CuSe [Cmcm], gap: HSE06, wavelength: 450, period: 100, width: 30, height: 150
functional: Meep, on r²SCAN
wire-grid extinction ratio (ER) at λ = 450 nm: 8.5 dB
optical transmission through the wire-grid polarizer (WGP) at 450 nm: 71 %

NbMoSe₄ [P6̄m2], gap: HSE06, wavelength: 450, period: 100, width: 30, height: 150
functional: Meep, on r²SCAN
wire-grid extinction ratio (ER) at λ = 450 nm: 23.9 dB
optical transmission through the wire-grid polarizer (WGP) at 450 nm: 76 %